Calculated properties

LiHo(CN2)2 (Pnma, no. 62)
functional: r2SCAN+rVV10
bulk modulus K: 49 GPa

alpha-lead orthovanadate (C2, no. 5)
functional: DFT (r2SCAN)
bulk modulus K: 38 GPa

RuPd2Be3 (P4/mmm, no. 123)
functional: DFT (r2SCAN)
bulk modulus K: 197 GPa

Ta3Ni3SiB2 (P-62m, no. 189)
functional: DFT (r2SCAN)
bulk modulus K: 266 GPa

palmierite-type strontium orthovanadate
functional: DFT (r2SCAN)
bulk modulus K: 91 GPa

marcasite-type RuP2 (Pnnm)
functional: DFT (r2SCAN)
bulk modulus K: 200 GPa

Zr2Ta3Os3Ir2 (Immm, no. 71)
functional: DFT-PBE
bulk modulus K: 230 GPa

LaAu2Sn (Fm-3m)
functional: DFT (r2SCAN)
bulk modulus K: 85 GPa

Na2NiC2 (P-3m1, no. 164)
functional: r2SCAN+rVV10
bulk modulus K: 54 GPa

TaFeGe (P4/nmm, no. 129)
functional: DFT (r2SCAN)
bulk modulus K: 192 GPa

Ti5In (Cmmm, no. 65)
functional: DFT (r2SCAN)
bulk modulus K: 108 GPa

NiBe7C2 (I4/mmm, no. 139)
functional: DFT (r2SCAN)
bulk modulus K: 186 GPa